At the rev-vdW-DF2 level, the reaction Si2Cl6* → SiCl2SiCl3* + Cl* on Si-terminated NbSi2(10-12) precovered with 13.7 F per nm² (1.53 nm² cell) (remark: the surface itself rearranges; may include a further rebuilding of the surface) shows a Si-Cl distance in the transition state (breaking bond) of 2.28 Å, a magnitude of the transition state's imaginary frequency (rigid slab) of 31 cm-1, a net Bader charge on the adsorbate in the transition state of -0.08 e and a zero-point correction to the forward barrier of -0.02 eV.
According to rev-vdW-DF2, the surface step SiCl₃OCH(CH₂N(CH₃)₂)(CH₃)* → SiCl₂OCH(CH₂N(CH₃)₂)(CH₃)* + Cl* on the Ni/Si-terminated NiSi(010) surface (axes b < a < c) (remark: the surface itself rearranges; it probably has a faster way to split; DFT didn't follow the whole path) has a Si-Cl distance in the transition state (breaking bond) of 2.18 Å, a magnitude of the transition state's imaginary frequency (rigid slab) of 93 cm-1, a net Bader charge on the adsorbate in the transition state of -0.33 e and a zero-point correction to the forward barrier of -0.02 eV.
According to rev-vdW-DF2, SiCl₂OCH₃(ads) → SiClOCH₃(ads) + Cl(ads) on clean Si-terminated ZrSi₂(021), axes c < a < b has a Si-Cl distance in the transition state (breaking bond) of 2.50 Å, a magnitude of the transition state's imaginary frequency (rigid slab) of 82 cm-1, a net Bader charge on the adsorbate in the transition state of -0.86 e and a zero-point correction to the forward barrier of -0.04 eV.